Relaxed structures from a DFT study of interstitial Fe at the 30° Shockley partial in Ge (Fd-3m)

They can include metastable forms and reference structures, such as a clean host or a free molecule. Learned potentials proposed many of the starting structures, and made any amorphous part.

The defect in the perfect supercell (FeGe576, charge +2, net moment 3.8 μB), relaxed in r2SCAN:
577
Lattice="20.8635 -19.6703 0 20.8635 19.6703 0 0 0 16.0607" pbc="T T T"
Ge 20.865 -17.211 0
Ge 23.182 -16.396 0.001
Ge 16.226 -13.932 0
Ge 23.176 -13.938 0
Ge 18.544 -13.115 0
Ge 25.494 -13.126 0.001
Ge 11.591 -10.654 0
Ge 18.542 -10.655 -0.001
Ge 25.482 -10.669 0
Ge 27.805 -9.872 0.001
Ge 13.908 -9.835 0
Ge 20.86 -9.837 0
Ge 13.908 -7.376 0
Ge 20.857 -7.378 -0.001
Ge 9.273 -6.558 0
Ge 16.224 -6.557 0
Ge 23.173 -6.557 0
Ge 29.993 -6.617 0.011
Ge 9.274 -4.099 0
Ge 16.226 -4.098 0
Ge 23.177 -4.098 0
Ge 30.121 -4.124 -0.001
Ge 37.114 -4.091 0
Ge 4.64 -3.28 0
Ge 11.591 -3.28 0
Ge 18.543 -3.279 0
Ge 25.494 -3.277 0
Ge 32.495 -3.23 0.001
Ge 4.639 -0.82 0
Ge 11.592 -0.821 0
Ge 18.544 -0.82 0
Ge 25.495 -0.817 0
Ge 39.415 -0.814 0
Ge 0.006 0.001 0
Ge 6.956 -0.003 0.001
Ge 13.909 -0.003 0
Ge 20.861 -0.001 0
Ge 27.813 0.001 0
Ge 34.781 0.001 0
Ge 6.955 2.457 0
Ge 13.91 2.457 0
Ge 20.863 2.458 0
Ge 27.817 2.461 0
Ge 34.772 2.464 0
Ge 9.273 3.273 0.001
Ge 16.228 3.274 0
Ge 23.18 3.277 0
Ge 30.133 3.28 0
Ge 37.092 3.279 0
Ge 9.272 5.733 0
Ge 16.231 5.733 0
Ge 23.183 5.737 0
Ge 30.136 5.74 0
Ge 11.592 6.543 0.001
Ge 18.547 6.553 0
Ge 25.499 6.556 0
Ge 32.453 6.557 0
Ge 11.595 9.002 0.001
Ge 18.551 9.012 0
Ge 25.501 9.015 0
Ge 13.912 9.809 0.001
Ge 20.868 9.833 0
Ge 27.818 9.834 0
Ge 20.869 12.292 0
Ge 27.82 12.293 0
Ge 16.263 13.125 0.001
Ge 23.186 13.113 0
Ge 23.187 15.572 0
Ge 18.565 16.397 0
Ge 19.707 -16.391 2.008
Ge 19.703 -13.932 2.008
Ge 26.657 -13.936 2.008
Ge 15.068 -13.113 2.008
Ge 22.021 -13.116 2.009
Ge 15.067 -10.654 2.007
Ge 22.017 -10.657 2.008
Ge 28.976 -10.659 2.013
Ge 10.431 -9.836 2.008
Ge 17.384 -9.836 2.008
Ge 24.334 -9.84 2.01
Ge 10.432 -7.377 2.007
Ge 17.383 -7.376 2.007
Ge 24.318 -7.381 2.013
Ge 31.263 -7.387 2.004
Ge 12.749 -6.558 2.008
Ge 19.7 -6.557 2.008
Ge 26.63 -6.551 2.034
Ge 33.646 -6.553 2.018
Ge 5.798 -4.099 2.007
Ge 12.75 -4.098 2.007
Ge 19.702 -4.098 2.007
Ge 26.657 -4.093 2.005
Ge 33.647 -4.061 2.042
Ge 8.115 -3.28 2.008
Ge 15.067 -3.28 2.008
Ge 22.019 -3.278 2.008
Ge 28.981 -3.282 2.017
Ge 35.968 -3.267 2.008
Ge 1.163 -0.819 2.008
Ge 8.115 -0.821 2.007
Ge 15.068 -0.82 2.007
Ge 22.02 -0.819 2.007
Ge 28.972 -0.82 2.006
Ge 35.939 -0.809 2.011
Ge 3.481 -0.001 2.008
Ge 10.432 -0.003 2.008
Ge 17.385 -0.002 2.008
Ge 24.337 0 2.008
Ge 31.284 0.008 2.023
Ge 38.258 0.006 2.008
Ge 3.478 2.458 2.008
Ge 10.433 2.456 2.008
Ge 17.387 2.457 2.008
Ge 24.339 2.459 2.007
Ge 31.294 2.469 2.009
Ge 38.253 2.464 2.008
Ge 5.796 3.275 2.009
Ge 12.75 3.273 2.009
Ge 19.704 3.276 2.008
Ge 26.657 3.278 2.008
Ge 33.614 3.28 2.009
Ge 12.752 5.732 2.01
Ge 19.706 5.735 2.008
Ge 26.659 5.737 2.007
Ge 33.613 5.74 2.007
Ge 15.071 6.548 2.009
Ge 8.113 6.55 2.009
Ge 22.023 6.555 2.008
Ge 28.976 6.557 2.008
Ge 15.078 9.007 2.01
Ge 22.026 9.014 2.008
Ge 28.977 9.016 2.007
Ge 10.436 9.821 2.003
Ge 17.393 9.831 2.008
Ge 24.342 9.834 2.008
Ge 17.4 12.29 2.012
Ge 24.344 12.293 2.008
Ge 19.716 13.113 2.01
Ge 26.661 13.112 2.008
Ge 19.714 15.572 2.01
Ge 22.03 16.392 2.009
Ge 20.865 -17.211 4.015
Ge 23.183 -16.393 4.016
Ge 16.227 -13.931 4.015
Ge 23.181 -13.934 4.015
Ge 18.544 -13.114 4.016
Ge 25.499 -13.117 4.016
Ge 11.591 -10.654 4.015
Ge 18.543 -10.655 4.015
Ge 25.496 -10.658 4.016
Ge 13.908 -9.835 4.016
Ge 20.86 -9.837 4.017
Ge 27.814 -9.84 4.019
Ge 13.908 -7.376 4.015
Ge 20.854 -7.378 4.017
Ge 27.816 -7.382 4.019
Ge 9.273 -6.558 4.016
Ge 16.225 -6.557 4.016
Ge 23.169 -6.557 4.022
Ge 30.131 -6.547 4.024
Ge 9.274 -4.099 4.015
Ge 16.227 -4.098 4.015
Ge 23.179 -4.098 4.014
Ge 30.133 -4.093 4.025
Ge 37.104 -4.095 4.022
Ge 4.64 -3.28 4.016
Ge 11.591 -3.28 4.016
Ge 18.544 -3.279 4.016
Ge 25.497 -3.277 4.017
Ge 32.444 -3.269 4.034
Ge 4.639 -0.821 4.015
Ge 11.592 -0.821 4.015
Ge 18.545 -0.82 4.015
Ge 25.495 -0.818 4.016
Ge 32.458 -0.811 4.021
Ge 39.414 -0.817 4.016
Ge 0.004 0.001 4.016
Ge 6.956 -0.003 4.016
Ge 13.909 -0.002 4.016
Ge 20.861 -0.001 4.016
Ge 27.813 -0.002 4.017
Ge 34.776 0.004 4.019
Ge 6.955 2.456 4.016
Ge 13.91 2.457 4.016
Ge 20.863 2.458 4.015
Ge 27.817 2.459 4.014
Ge 34.774 2.463 4.016
Ge 9.272 3.273 4.016
Ge 16.227 3.274 4.016
Ge 23.18 3.277 4.016
Ge 30.133 3.282 4.018
Ge 37.092 3.28 4.016
Ge 9.271 5.732 4.016
Ge 16.231 5.733 4.017
Ge 23.183 5.737 4.015
Ge 30.136 5.741 4.015
Ge 11.588 6.55 4.016
Ge 18.547 6.554 4.016
Ge 25.499 6.555 4.016
Ge 32.453 6.557 4.016
Ge 11.588 9.01 4.019
Ge 18.55 9.013 4.016
Ge 25.501 9.015 4.015
Ge 13.908 9.817 4.014
Ge 20.867 9.833 4.016
Ge 27.818 9.834 4.016
Ge 13.917 12.276 4.045
Ge 20.871 12.292 4.017
Ge 27.819 12.293 4.015
Ge 16.232 13.116 4.011
Ge 23.187 13.112 4.017
Ge 23.187 15.571 4.016
Ge 18.557 16.394 4.018
Ge 19.706 -16.392 6.023
Ge 19.704 -13.933 6.022
Ge 26.658 -13.936 6.023
Ge 15.068 -13.113 6.023
Ge 22.022 -13.115 6.023
Ge 15.067 -10.654 6.022
Ge 22.02 -10.656 6.022
Ge 28.975 -10.66 6.025
Ge 10.431 -9.836 6.023
Ge 17.384 -9.835 6.024
Ge 24.338 -9.837 6.024
Ge 10.432 -7.377 6.022
Ge 17.383 -7.376 6.023
Ge 24.337 -7.378 6.022
Ge 31.292 -7.381 6.027
Ge 12.749 -6.558 6.023
Ge 19.699 -6.557 6.025
Ge 26.654 -6.557 6.024
Ge 33.604 -6.552 6.032
Ge 5.799 -4.099 6.023
Ge 12.751 -4.098 6.022
Ge 19.703 -4.098 6.022
Ge 26.655 -4.098 6.023
Ge 33.62 -4.093 6.028
Ge 8.116 -3.28 6.023
Ge 15.068 -3.279 6.023
Ge 22.02 -3.278 6.023
Ge 28.971 -3.274 6.03
Ge 35.937 -3.274 6.025
Ge 1.163 -0.82 6.023
Ge 8.115 -0.821 6.023
Ge 15.068 -0.82 6.023
Ge 22.02 -0.819 6.023
Ge 28.976 -0.815 6.024
Ge 35.937 -0.815 6.024
Ge 3.48 -0.001 6.023
Ge 10.432 -0.003 6.023
Ge 17.385 -0.002 6.023
Ge 24.337 0 6.024
Ge 31.292 0.006 6.026
Ge 38.254 0.002 6.024
Ge 3.478 2.458 6.023
Ge 10.432 2.456 6.023
Ge 17.387 2.457 6.023
Ge 24.34 2.459 6.022
Ge 31.295 2.465 6.023
Ge 38.252 2.461 6.023
Ge 5.796 3.275 6.023
Ge 12.749 3.275 6.023
Ge 19.704 3.277 6.023
Ge 26.657 3.277 6.022
Ge 33.614 3.281 6.024
Ge 12.75 5.735 6.023
Ge 19.706 5.736 6.023
Ge 26.659 5.737 6.022
Ge 33.614 5.74 6.023
Ge 8.112 6.551 6.024
Ge 15.068 6.551 6.024
Ge 22.023 6.555 6.023
Ge 28.976 6.557 6.023
Ge 15.073 9.011 6.025
Ge 22.026 9.014 6.023
Ge 28.978 9.016 6.022
Ge 10.428 9.83 6.025
Ge 17.389 9.832 6.023
Ge 24.343 9.833 6.024
Ge 17.388 12.291 6.022
Ge 24.344 12.292 6.024
Ge 19.707 13.113 6.022
Ge 26.661 13.112 6.024
Ge 19.712 15.572 6.025
Ge 22.029 16.391 6.024
Ge 20.865 -17.211 8.03
Ge 23.183 -16.393 8.031
Ge 16.228 -13.931 8.03
Ge 23.181 -13.934 8.03
Ge 18.545 -13.113 8.031
Ge 25.498 -13.117 8.031
Ge 11.591 -10.654 8.03
Ge 18.544 -10.655 8.03
Ge 25.497 -10.658 8.03
Ge 13.908 -9.835 8.03
Ge 20.862 -9.836 8.031
Ge 27.814 -9.838 8.031
Ge 13.907 -7.376 8.03
Ge 20.861 -7.377 8.03
Ge 27.812 -7.379 8.03
Ge 9.274 -6.558 8.031
Ge 16.223 -6.557 8.03
Ge 23.179 -6.557 8.031
Ge 30.127 -6.557 8.032
Ge 9.275 -4.099 8.03
Ge 16.227 -4.098 8.03
Ge 23.179 -4.098 8.03
Ge 30.137 -4.098 8.03
Ge 37.097 -4.097 8.03
Ge 4.64 -3.28 8.031
Ge 11.591 -3.28 8.031
Ge 18.544 -3.279 8.03
Ge 25.495 -3.277 8.03
Ge 32.452 -3.272 8.03
Ge 4.639 -0.821 8.03
Ge 11.592 -0.821 8.03
Ge 18.544 -0.82 8.03
Ge 25.498 -0.818 8.03
Ge 32.456 -0.813 8.029
Ge 39.413 -0.818 8.03
Ge 0.004 0 8.031
Ge 6.956 -0.003 8.031
Ge 13.909 -0.002 8.031
Ge 20.861 -0.001 8.03
Ge 27.814 0.003 8.03
Ge 34.773 0.003 8.03
Ge 6.955 2.457 8.03
Ge 13.909 2.458 8.031
Ge 20.864 2.458 8.03
Ge 27.817 2.462 8.03
Ge 34.774 2.463 8.03
Ge 9.273 3.274 8.031
Ge 16.227 3.274 8.031
Ge 23.18 3.278 8.03
Ge 30.134 3.281 8.03
Ge 37.092 3.28 8.03
Ge 9.272 5.734 8.03
Ge 16.23 5.734 8.03
Ge 23.183 5.737 8.03
Ge 30.136 5.74 8.03
Ge 11.589 6.552 8.031
Ge 18.546 6.554 8.031
Ge 25.5 6.554 8.031
Ge 32.454 6.557 8.03
Ge 11.591 9.012 8.031
Ge 18.549 9.014 8.03
Ge 25.502 9.014 8.03
Ge 13.908 9.831 8.03
Ge 20.866 9.833 8.031
Ge 27.818 9.834 8.031
Ge 13.915 12.29 8.027
Ge 20.865 12.292 8.03
Ge 27.82 12.293 8.03
Ge 16.23 13.114 8.03
Ge 23.183 13.112 8.031
Ge 23.188 15.571 8.03
Ge 18.551 16.393 8.03
Ge 19.706 -16.392 10.038
Ge 19.704 -13.932 10.037
Ge 26.658 -13.936 10.037
Ge 15.068 -13.113 10.038
Ge 22.022 -13.115 10.038
Ge 15.067 -10.654 10.037
Ge 22.02 -10.656 10.037
Ge 28.975 -10.659 10.036
Ge 10.431 -9.836 10.038
Ge 17.384 -9.835 10.038
Ge 24.338 -9.837 10.037
Ge 10.432 -7.377 10.038
Ge 17.382 -7.376 10.036
Ge 24.337 -7.378 10.038
Ge 31.291 -7.381 10.037
Ge 12.749 -6.558 10.038
Ge 19.699 -6.557 10.036
Ge 26.655 -6.556 10.037
Ge 33.602 -6.551 10.022
Ge 5.799 -4.099 10.038
Ge 12.75 -4.098 10.038
Ge 19.703 -4.098 10.037
Ge 26.656 -4.097 10.037
Ge 33.62 -4.092 10.031
Ge 8.116 -3.28 10.038
Ge 15.068 -3.28 10.038
Ge 22.02 -3.278 10.038
Ge 28.971 -3.273 10.031
Ge 35.937 -3.274 10.036
Ge 1.163 -0.82 10.037
Ge 8.115 -0.821 10.038
Ge 15.068 -0.82 10.038
Ge 22.02 -0.819 10.037
Ge 28.976 -0.815 10.036
Ge 35.937 -0.815 10.035
Ge 3.48 -0.001 10.038
Ge 10.432 -0.003 10.038
Ge 17.385 -0.002 10.038
Ge 24.337 0.001 10.037
Ge 31.292 0.006 10.034
Ge 38.254 0.002 10.037
Ge 3.478 2.458 10.037
Ge 10.432 2.457 10.038
Ge 17.387 2.457 10.037
Ge 24.34 2.459 10.037
Ge 31.296 2.465 10.037
Ge 38.252 2.461 10.037
Ge 5.796 3.275 10.038
Ge 12.749 3.276 10.039
Ge 19.704 3.277 10.038
Ge 26.657 3.277 10.039
Ge 33.614 3.281 10.037
Ge 12.75 5.736 10.038
Ge 19.706 5.736 10.037
Ge 26.66 5.737 10.038
Ge 33.614 5.74 10.037
Ge 8.112 6.552 10.038
Ge 15.068 6.55 10.038
Ge 22.023 6.555 10.038
Ge 28.976 6.558 10.038
Ge 15.073 9.009 10.033
Ge 22.025 9.014 10.037
Ge 28.977 9.017 10.038
Ge 10.428 9.83 10.038
Ge 17.389 9.832 10.039
Ge 24.342 9.833 10.038
Ge 17.389 12.291 10.036
Ge 24.344 12.292 10.037
Ge 19.707 13.113 10.039
Ge 26.661 13.112 10.038
Ge 19.712 15.572 10.035
Ge 22.029 16.392 10.037
Ge 20.865 -17.21 12.045
Ge 23.183 -16.393 12.046
Ge 16.227 -13.931 12.045
Ge 23.181 -13.934 12.045
Ge 18.544 -13.114 12.045
Ge 25.499 -13.117 12.045
Ge 11.591 -10.654 12.045
Ge 18.543 -10.655 12.045
Ge 25.496 -10.658 12.044
Ge 13.908 -9.835 12.046
Ge 20.86 -9.837 12.045
Ge 27.814 -9.84 12.043
Ge 13.908 -7.376 12.045
Ge 20.854 -7.378 12.042
Ge 27.818 -7.381 12.041
Ge 9.273 -6.558 12.046
Ge 16.225 -6.557 12.045
Ge 23.168 -6.557 12.039
Ge 30.134 -6.546 12.044
Ge 9.274 -4.099 12.045
Ge 16.227 -4.098 12.045
Ge 23.179 -4.098 12.046
Ge 30.133 -4.092 12.035
Ge 37.104 -4.095 12.037
Ge 4.64 -3.28 12.046
Ge 11.591 -3.28 12.046
Ge 18.544 -3.279 12.045
Ge 25.497 -3.276 12.043
Ge 32.444 -3.269 12.027
Ge 4.639 -0.821 12.045
Ge 11.592 -0.821 12.045
Ge 18.544 -0.82 12.045
Ge 25.495 -0.818 12.044
Ge 32.458 -0.81 12.038
Ge 39.414 -0.817 12.044
Ge 0.005 0.001 12.045
Ge 6.956 -0.003 12.046
Ge 13.909 -0.003 12.046
Ge 20.861 -0.001 12.045
Ge 27.813 -0.002 12.044
Ge 34.777 0.004 12.042
Ge 6.955 2.456 12.045
Ge 13.91 2.457 12.045
Ge 20.863 2.458 12.045
Ge 27.817 2.459 12.046
Ge 34.775 2.464 12.044
Ge 9.272 3.273 12.046
Ge 16.228 3.274 12.046
Ge 23.18 3.277 12.046
Ge 30.133 3.282 12.043
Ge 37.093 3.28 12.045
Ge 9.271 5.732 12.044
Ge 16.231 5.733 12.044
Ge 23.183 5.737 12.045
Ge 30.135 5.741 12.044
Ge 11.588 6.551 12.048
Ge 18.547 6.553 12.046
Ge 25.499 6.556 12.046
Ge 32.453 6.557 12.045
Ge 11.587 9.012 12.044
Ge 18.55 9.013 12.044
Ge 25.501 9.015 12.045
Ge 13.909 9.814 12.046
Ge 20.867 9.833 12.046
Ge 27.818 9.834 12.046
Ge 13.921 12.271 12.001
Ge 20.87 12.292 12.043
Ge 27.819 12.293 12.045
Ge 16.234 13.117 12.049
Ge 23.187 13.112 12.045
Ge 23.187 15.571 12.044
Ge 18.557 16.394 12.043
Ge 28.977 -10.657 14.048
Ge 24.317 -7.381 14.046
Ge 26.629 -6.55 14.025
Ge 33.664 -6.555 14.031
Ge 33.65 -4.061 14.015
Ge 28.98 -3.282 14.044
Ge 35.94 -0.808 14.049
Ge 31.283 0.009 14.035
Ge 17.399 12.29 14.049
Ge 19.714 15.572 14.05
Ge 19.707 -16.391 14.053
Ge 19.703 -13.932 14.052
Ge 26.658 -13.935 14.052
Ge 15.068 -13.113 14.053
Ge 22.021 -13.116 14.053
Ge 15.067 -10.654 14.053
Ge 22.017 -10.657 14.052
Ge 10.431 -9.836 14.053
Ge 17.384 -9.836 14.053
Ge 24.334 -9.84 14.051
Ge 10.432 -7.376 14.053
Ge 17.383 -7.376 14.053
Ge 31.268 -7.378 14.068
Ge 12.749 -6.558 14.053
Ge 19.7 -6.557 14.053
Ge 5.798 -4.099 14.053
Ge 12.75 -4.098 14.053
Ge 19.702 -4.098 14.053
Ge 26.656 -4.092 14.054
Ge 8.115 -3.28 14.054
Ge 15.067 -3.28 14.053
Ge 22.019 -3.278 14.053
Ge 35.969 -3.266 14.053
Ge 1.163 -0.819 14.052
Ge 8.115 -0.821 14.053
Ge 15.068 -0.82 14.053
Ge 22.02 -0.819 14.053
Ge 28.971 -0.819 14.054
Ge 3.481 -0.001 14.053
Ge 10.432 -0.003 14.054
Ge 17.385 -0.002 14.053
Ge 24.337 0 14.053
Ge 38.259 0.006 14.053
Ge 3.479 2.458 14.053
Ge 10.432 2.456 14.053
Ge 17.387 2.457 14.053
Ge 24.34 2.459 14.053
Ge 31.294 2.47 14.05
Ge 38.253 2.464 14.052
Ge 5.797 3.276 14.053
Ge 12.75 3.273 14.053
Ge 19.704 3.276 14.053
Ge 26.657 3.278 14.053
Ge 33.614 3.28 14.052
Ge 12.752 5.732 14.051
Ge 19.707 5.735 14.053
Ge 26.659 5.737 14.053
Ge 33.613 5.74 14.053
Ge 15.071 6.548 14.053
Ge 8.114 6.552 14.053
Ge 22.023 6.555 14.053
Ge 28.976 6.557 14.053
Ge 15.078 9.007 14.052
Ge 22.026 9.014 14.053
Ge 28.977 9.016 14.053
Ge 10.437 9.827 14.063
Ge 17.393 9.831 14.054
Ge 24.343 9.834 14.053
Ge 24.344 12.293 14.053
Ge 19.715 13.113 14.051
Ge 26.661 13.112 14.054
Ge 22.03 16.392 14.053
Fe 32.383 -5.736 16.032
Ge 27.69 -7.42 16.058
Ge 32.44 -0.764 16.058
Ge 13.964 12.267 16.058
